Compound, System, Theory, Remark, (+1/0) charge transition level above the a-InGa3Zn2O8 VBM [eV], (0/-2) charge transition level above the a-InGa3Zn2O8 VBM [eV]
interstitial O near the interface of amorphous HfO2 on amorphous InGa3Zn2O8, "0.7 Å into the amorphous HfO2 from interface 1, bonded to 2 O at charge +2, bonded to 2 Hf + 2 Zn at charge -2", HISS, one site in one model; includes a wider rearrangement of the stack; not converged with the cell's size; the same calculation in HSE06 missed its lab check, 1.72, 2.48